Calculated properties

r2SCAN predicts that recoil-free γ-ray resonance absorption by tin-119 in Ag1 Sn1 Zr1 (Pnma, orthorhombic) has a Sn Mössbauer isomer shift with respect to CaSnO3 or SnO2 of 1.60 mm/s, a Mössbauer quadrupole splitting of tin of -0.64 mm/s, a principal component of the electric field gradient at the tin site of 7.67 ×10²¹ V/m² and a tin electric field gradient (EFG) asymmetry parameter of 0.21.

r2SCAN+rVV10 gives recoil-free γ-ray resonance absorption by tin-119 in Cs4 Ge1 S6 Sn1 (Cm, monoclinic) a Sn Mössbauer isomer shift with respect to CaSnO3 or SnO2 of 1.29 mm/s, a Mössbauer quadrupole splitting of tin of 1.32 mm/s, a principal component of the electric field gradient at the tin site of 13.8 ×10²¹ V/m² and a tin electric field gradient (EFG) asymmetry parameter of 0.98.

r2SCAN gives recoil-free γ-ray resonance absorption by tin-119 in Pd1 Sn1 Sr1 Zn2 (Imm2, orthorhombic) a Sn Mössbauer isomer shift with respect to CaSnO3 or SnO2 of 1.89 mm/s, a Mössbauer quadrupole splitting of tin of -0.69 mm/s, a principal component of the electric field gradient at the tin site of 8.19 ×10²¹ V/m² and a tin electric field gradient (EFG) asymmetry parameter of 0.35.

r2SCAN gives the 119Sn Mössbauer spectrum of ScMgIrSn (F-43m) a Sn Mössbauer isomer shift with respect to CaSnO3 or SnO2 of 1.27 mm/s and a Mössbauer quadrupole splitting of tin of 0.00 mm/s.

r2SCAN predicts that recoil-free γ-ray resonance absorption by tin-119 in Ac1 Ca1 N3 Sn1 (Pmmn, orthorhombic) has a Sn Mössbauer isomer shift with respect to CaSnO3 or SnO2 of 1.03 mm/s, a Mössbauer quadrupole splitting of tin of 0.59 mm/s, a principal component of the electric field gradient at the tin site of 6.16 ×10²¹ V/m² and a tin electric field gradient (EFG) asymmetry parameter of 0.99.

r2SCAN+rVV10 gives recoil-free γ-ray resonance absorption by tin-119 in Bi3 In7 Sn2 (P2/m, monoclinic) a Sn Mössbauer isomer shift with respect to CaSnO3 or SnO2 of 2.81 mm/s, a Mössbauer quadrupole splitting of tin of -0.79 mm/s, a principal component of the electric field gradient at the tin site of 8.29 ×10²¹ V/m² and a tin electric field gradient (EFG) asymmetry parameter of 0.97.

r2SCAN gives recoil-free γ-ray resonance absorption by tin-119 in Ni1 Sn1 Y1 (P-62m, hexagonal) a Sn Mössbauer isomer shift with respect to CaSnO3 or SnO2 of 1.66 mm/s, a Mössbauer quadrupole splitting of tin of -0.76 mm/s, a principal component of the electric field gradient at the tin site of 8.82 ×10²¹ V/m² and a tin electric field gradient (EFG) asymmetry parameter of 0.45.

r2SCAN gives recoil-free γ-ray resonance absorption by tin-119 in Ba1 F6 Sn2 (C2/c, monoclinic) a Sn Mössbauer isomer shift with respect to CaSnO3 or SnO2 of 3.11 mm/s, a Mössbauer quadrupole splitting of tin of 2.10 mm/s, a principal component of the electric field gradient at the tin site of -25.4 ×10²¹ V/m² and a tin electric field gradient (EFG) asymmetry parameter of 0.08.

r2SCAN+rVV10 gives recoil-free γ-ray resonance absorption by tin-119 in Sn1 Te5 Zr4 (C2/m, monoclinic) a Sn Mössbauer isomer shift with respect to CaSnO3 or SnO2 of 1.88 mm/s, a Mössbauer quadrupole splitting of tin of 0.12 mm/s, a principal component of the electric field gradient at the tin site of -1.49 ×10²¹ V/m² and a tin electric field gradient (EFG) asymmetry parameter of 0.15.

r2SCAN predicts that recoil-free γ-ray resonance absorption by tin-119 in Ir1 Rh1 Sc1 Sn1 (I-4m2, tetragonal) has a Sn Mössbauer isomer shift with respect to CaSnO3 or SnO2 of 1.30 mm/s, a Mössbauer quadrupole splitting of tin of -0.06 mm/s, a principal component of the electric field gradient at the tin site of 0.74 ×10²¹ V/m² and a tin electric field gradient (EFG) asymmetry parameter of 0.00.

r2SCAN+rVV10 gives recoil-free γ-ray resonance absorption by tin-119 in S6 Sn1 Te2 (C2/m, monoclinic) a Sn Mössbauer isomer shift with respect to CaSnO3 or SnO2 of 1.13 mm/s, a Mössbauer quadrupole splitting of tin of 0.69 mm/s, a principal component of the electric field gradient at the tin site of -8.19 ×10²¹ V/m² and a tin electric field gradient (EFG) asymmetry parameter of 0.25.

r2SCAN+rVV10 gives the 119Sn Mössbauer spectrum of CaSnSiS4 (P21/m) a Sn Mössbauer isomer shift with respect to CaSnO3 or SnO2 of 3.92 mm/s, a Mössbauer quadrupole splitting of tin of 0.90 mm/s, a principal component of the electric field gradient at the tin site of -9.95 ×10²¹ V/m² and a tin electric field gradient (EFG) asymmetry parameter of 0.75.

r2SCAN gives recoil-free γ-ray resonance absorption by tin-119 in Ni6 Sn1 Zn5 (Cmmm, orthorhombic) a Sn Mössbauer isomer shift with respect to CaSnO3 or SnO2 of 1.38 mm/s, a Mössbauer quadrupole splitting of tin of 0.48 mm/s, a principal component of the electric field gradient at the tin site of -5.80 ×10²¹ V/m² and a tin electric field gradient (EFG) asymmetry parameter of 0.05.

r2SCAN predicts that the 119Sn Mössbauer spectrum of Pt6GaSn (P4/mmm) has a Sn Mössbauer isomer shift with respect to CaSnO3 or SnO2 of 1.47 mm/s, a Mössbauer quadrupole splitting of tin of -0.15 mm/s, a principal component of the electric field gradient at the tin site of 1.83 ×10²¹ V/m² and a tin electric field gradient (EFG) asymmetry parameter of 0.00.

r2SCAN predicts that recoil-free γ-ray resonance absorption by tin-119 in Al1 Hf6 Sn2 (P-62m, hexagonal) has a Sn Mössbauer isomer shift with respect to CaSnO3 or SnO2 of 1.63 mm/s, a Mössbauer quadrupole splitting of tin of -0.82 mm/s, a principal component of the electric field gradient at the tin site of 9.87 ×10²¹ V/m² and a tin electric field gradient (EFG) asymmetry parameter of 0.00.

r2SCAN predicts that recoil-free γ-ray resonance absorption by tin-119 in S1 Sn1 Y2 (R3m, rhombohedral) has a Sn Mössbauer isomer shift with respect to CaSnO3 or SnO2 of 2.17 mm/s, a Mössbauer quadrupole splitting of tin of 2.53 mm/s, a principal component of the electric field gradient at the tin site of -30.5 ×10²¹ V/m² and a tin electric field gradient (EFG) asymmetry parameter of 0.00.

r2SCAN gives recoil-free γ-ray resonance absorption by tin-119 in Ca3 N6 Sn1 Zr2 (C2/m, monoclinic) a Sn Mössbauer isomer shift with respect to CaSnO3 or SnO2 of 0.68 mm/s, a Mössbauer quadrupole splitting of tin of 0.06 mm/s, a principal component of the electric field gradient at the tin site of -0.72 ×10²¹ V/m² and a tin electric field gradient (EFG) asymmetry parameter of 0.31.

r2SCAN predicts that recoil-free γ-ray resonance absorption by tin-119 in Ag2 Sn1 (C2/m, monoclinic) has a Sn Mössbauer isomer shift with respect to CaSnO3 or SnO2 of 2.34 mm/s, a Mössbauer quadrupole splitting of tin of -0.53 mm/s, a principal component of the electric field gradient at the tin site of 5.77 ×10²¹ V/m² and a tin electric field gradient (EFG) asymmetry parameter of 0.83.

r2SCAN gives recoil-free γ-ray resonance absorption by tin-119 in Sc1 Sn1 Zr2 (P4/mmm, tetragonal) a Sn Mössbauer isomer shift with respect to CaSnO3 or SnO2 of 1.51 mm/s, a Mössbauer quadrupole splitting of tin of 0.10 mm/s, a principal component of the electric field gradient at the tin site of -1.25 ×10²¹ V/m² and a tin electric field gradient (EFG) asymmetry parameter of 0.00.

r2SCAN+rVV10 predicts that the 119Sn Mössbauer spectrum of Y4SnAsTe2 (P2/m) has a Sn Mössbauer isomer shift with respect to CaSnO3 or SnO2 of 1.87 mm/s, a Mössbauer quadrupole splitting of tin of -0.10 mm/s, a principal component of the electric field gradient at the tin site of 1.22 ×10²¹ V/m² and a tin electric field gradient (EFG) asymmetry parameter of 0.26.

r2SCAN gives recoil-free γ-ray resonance absorption by tin-119 in Hf1 Sn1 Ti4 (P6/mmm, hexagonal) a Sn Mössbauer isomer shift with respect to CaSnO3 or SnO2 of 1.38 mm/s, a Mössbauer quadrupole splitting of tin of 0.62 mm/s, a principal component of the electric field gradient at the tin site of -7.54 ×10²¹ V/m² and a tin electric field gradient (EFG) asymmetry parameter of 0.00.

r2SCAN predicts that recoil-free γ-ray resonance absorption by tin-119 in Au1 Ba1 Ga1 Pd1 Sn1 (P4/nmm, tetragonal) has a Sn Mössbauer isomer shift with respect to CaSnO3 or SnO2 of 2.26 mm/s, a Mössbauer quadrupole splitting of tin of 1.18 mm/s, a principal component of the electric field gradient at the tin site of -14.2 ×10²¹ V/m² and a tin electric field gradient (EFG) asymmetry parameter of 0.00.

r2SCAN gives recoil-free γ-ray resonance absorption by tin-119 in Co1 Mg3 Rh2 Sn3 (P-62m, hexagonal) a Sn Mössbauer isomer shift with respect to CaSnO3 or SnO2 of 1.80 mm/s, a Mössbauer quadrupole splitting of tin of -1.06 mm/s, a principal component of the electric field gradient at the tin site of 11.9 ×10²¹ V/m² and a tin electric field gradient (EFG) asymmetry parameter of 0.66.

r2SCAN gives recoil-free γ-ray resonance absorption by tin-119 in Ca2 La1 N1 Sn1 (P4/mmm, tetragonal) a Sn Mössbauer isomer shift with respect to CaSnO3 or SnO2 of 1.74 mm/s, a Mössbauer quadrupole splitting of tin of -0.10 mm/s, a principal component of the electric field gradient at the tin site of 1.16 ×10²¹ V/m² and a tin electric field gradient (EFG) asymmetry parameter of 0.00.

r2SCAN predicts that recoil-free γ-ray resonance absorption by tin-119 in Pt1 Sn4 (P4/nbm, tetragonal) has a Sn Mössbauer isomer shift with respect to CaSnO3 or SnO2 of 2.49 mm/s, a Mössbauer quadrupole splitting of tin of 0.39 mm/s, a principal component of the electric field gradient at the tin site of -4.61 ×10²¹ V/m² and a tin electric field gradient (EFG) asymmetry parameter of 0.30.

r2SCAN+rVV10 predicts that the 119Sn Mössbauer spectrum of Ca5SnCl12 (C2/m) has a Sn Mössbauer isomer shift with respect to CaSnO3 or SnO2 of 4.39 mm/s, a Mössbauer quadrupole splitting of tin of -0.33 mm/s, a principal component of the electric field gradient at the tin site of 3.93 ×10²¹ V/m² and a tin electric field gradient (EFG) asymmetry parameter of 0.00.

r2SCAN predicts that the 119Sn Mössbauer spectrum of La2Ag2Sn (P4/mbm) has a Sn Mössbauer isomer shift with respect to CaSnO3 or SnO2 of 1.83 mm/s, a Mössbauer quadrupole splitting of tin of 0.76 mm/s, a principal component of the electric field gradient at the tin site of -9.16 ×10²¹ V/m² and a tin electric field gradient (EFG) asymmetry parameter of 0.00.

r2SCAN predicts that recoil-free γ-ray resonance absorption by tin-119 in Ga3 Sn1 (Fm-3m, cubic) has a Sn Mössbauer isomer shift with respect to CaSnO3 or SnO2 of 2.65 mm/s and a Mössbauer quadrupole splitting of tin of 0.00 mm/s.

r2SCAN predicts that the 119Sn Mössbauer spectrum of Mg2Ru5SnSi2 (P4/mbm) has a Sn Mössbauer isomer shift with respect to CaSnO3 or SnO2 of 1.43 mm/s, a Mössbauer quadrupole splitting of tin of -0.80 mm/s, a principal component of the electric field gradient at the tin site of 9.66 ×10²¹ V/m² and a tin electric field gradient (EFG) asymmetry parameter of 0.00.

r2SCAN gives recoil-free γ-ray resonance absorption by tin-119 in Ni1 Sc1 Sn1 (P-62m, hexagonal) a Sn Mössbauer isomer shift with respect to CaSnO3 or SnO2 of 1.64 mm/s, a Mössbauer quadrupole splitting of tin of 0.89 mm/s, a principal component of the electric field gradient at the tin site of -9.48 ×10²¹ V/m² and a tin electric field gradient (EFG) asymmetry parameter of 0.94.

r2SCAN predicts that recoil-free γ-ray resonance absorption by tin-119 in La4 Ru1 Sn2 (C2/m, monoclinic) has a Sn Mössbauer isomer shift with respect to CaSnO3 or SnO2 of 1.97 mm/s, a Mössbauer quadrupole splitting of tin of -1.71 mm/s, a principal component of the electric field gradient at the tin site of 20.6 ×10²¹ V/m² and a tin electric field gradient (EFG) asymmetry parameter of 0.06.

r2SCAN gives recoil-free γ-ray resonance absorption by tin-119 in As3 Na5 Sn1 (P21/c, monoclinic) a Sn Mössbauer isomer shift with respect to CaSnO3 or SnO2 of 1.69 mm/s, a Mössbauer quadrupole splitting of tin of 0.57 mm/s, a principal component of the electric field gradient at the tin site of -6.43 ×10²¹ V/m² and a tin electric field gradient (EFG) asymmetry parameter of 0.62.